{"compound": "Ag8In8Te7Se8S", "space_group": "C2", "method": "HSEsol", "net magnetic moment μ [μB per atom]": 0.00}